Ba₂SrSnO (P4/mmm) was studied in r2SCAN (remark: doubtful: the cell and its end members may not have kept one structure), where its energy of mixing from Ba3SnO and Sr3SnO in the Pm-3m structure equals 24.02 meV/atom.